Simulation summary

Formula  Symmetry  System  Method  Ionisation energy [eV]
(010) MgHg2ZnS4 surface  Pmn21, No. 31  -  DFT-r2SCAN  6.19
Tl2Ge2O7  P41212  (101) surface  DFT-r2SCAN  7.31
(001) Ta5N8F surface  C2/m, No. 12  -  DFT-r2SCAN  7.64
(110) CdIn2GeN4 surface  Pmn21, No. 31  -  DFT-r2SCAN  5.25
(110) MgIn2SnN4 surface  Pmn21, No. 31  -  DFT-r2SCAN  5.19
(100) Ca3MgHf3ZrO12 surface  P41, No. 76  -  DFT-r2SCAN  4.74
perovskite SrTaO2N  I4/mcm  (111) surface  DFT-r2SCAN  4.97